crystal, symmetry, case, functional, remark, result
gaseous Sc(NH2)(OEt)2, -, name: amidodiethoxoscandium, binary-encounter-Bethe (BEB) theory on Hartree-Fock orbitals with an ωB97M-V threshold, not checked against measurements, 70 eV total electron ionisation (EI) cross-section 19.6 Å²; 100 eV total electron ionisation (EI) cross-section 19.4 Å²; 200 eV total electron ionisation (EI) cross-section 15.9 Å²; 500 eV total electron ionisation (EI) cross-section 9.54 Å²; 1000 eV total electron ionisation (EI) cross-section 5.84 Å²
TiAlN2, I41/amd, "P_i migration, at rest P takes a site of N and pushes that atom out, in the fastest direction, within the (001) plane, under 1 bar each of PH3 and H2, as if the solution stayed dilute and no compound formed", r²SCAN + harmonic transition-state theory, "not checked against measurements; the small cell strains the interstitial, raising its energy; the small cell strains the saddle, raising its energy; one saddle of the network is mostly a move of host atoms, with an assumed prefactor", log10 permeability in atoms/(m·s) at 100 °C -108.3; log10 permeability in atoms/(m·s) at 400 °C -49.8; log10 permeability in atoms/(m·s) at 800 °C -22.6
the reaction Rh(hfac)(CO)2* → Rh(CO)2* + hfac* on Rh(111) precovered with 11.4 Al per nm², -, "1.57 nm² cell, hfac: hexafluoroacetylacetonate", harmonic transition-state theory on rev-vdW-DF2, "this method missed its lab check on clean surfaces' barriers; the layer has a lower arrangement that the search missed; the surface itself rearranges; the search may have missed a lower arrangement of the layer; may be too fast, as any rise to the separated fragments isn't counted", log₁₀ of the surface reaction probability per collision from the gas phase at 300 °C 0.0
InN (0001) face covered with adsorbed hydrogen, -, "reaction Ga(C2H5)3(g) + H* → Ga(C2H5)2* + C2H6(g) (exchange with a surface group; the molecule's C atom bonds to the surface group's H atom, and the rest of the molecule stays on the surface) at a surface In atom, H on three top atoms in four, 1.30 nm² cell", transition-state theory on HSE06-D3(BJ)//r²SCAN+rVV10, not checked against measurements, log10 k_ads→TS (k in s⁻¹) at 400 °C 3.7; log10 k_ads→TS (k in s⁻¹) at 550 °C 5.4; log10 k_ads→TS (k in s⁻¹) at 700 °C 6.5
alpha-quartz SiO2, -, "Ga-Ge pair (GaSi–GeSi), charge +1, spin 1, about C1 symmetry, nucleus: O with 2 Si at 1.59 to 1.64 Å, 4.88 Å from the atom with the most spin", HSE06, -, isotropic part of the ¹⁷O hyperfine tensor -1.61 MHz; anisotropic ¹⁷O hyperfine coupling constant b (A∥ = a + 2b) -6.48 MHz; quadrupolar coupling constant χ of oxygen-17 -4.96 MHz; asymmetry of the EFG tensor 0.45; Voronoi atomic spin population ρ 0.070 electrons; local s-channel spin population (PAW-sphere projection) 0.001 electrons
the reaction IrO(CH2CHCHCH2)* → IrO* + CH2CHCHCH2* on Ir(100), -, -, RPBE//rev-vdW-DF2, "the surface itself rearranges; only an estimate, as no saddle converged", Ea from the adsorbed reactant 1.13 eV
cubic BAs, F-43m, "Mo substituting for B (MoB), charge -1", PBEsol (partly with r²SCAN force constants) + T-matrix, "not checked against measurements; from a small supercell, whose images affect the defect strongly", "frequency of the lowest phonon-scattering resonance, sharp or broad, determined from scattering phase shifts 2.8 THz"
m-HfO2, -, "C-Sc pair (CO–ScHf), charge +1, spin 1, on the O site with 3 Hf at a mean 2.08 Å, about C1 symmetry", HSE06, the ground state is unsure, combined contribution of all carbon atoms to the net spin magnetisation 1.22 electrons; combined contribution of all hafnium atoms to the net spin magnetisation 0.17 electrons; combined contribution of all oxygen atoms to the net spin magnetisation 0.52 electrons; combined contribution of all scandium atoms to the net spin magnetisation 0.10 electrons